Calculated properties

tetragonal CdZnSi₂P₄ [I-4, No. 82] / PBEsol / mean electronic relative permittivity 11.07 / long-wavelength refractive index (mean over directions) 3.328